Computed values

We ran PBEsol+U on Cu2KNbSe4 in Pm and found that its calculated largest Eg near the Fermi energy is 1.581 eV and its calculated energy gap between occupied and unoccupied states is 1.581 eV.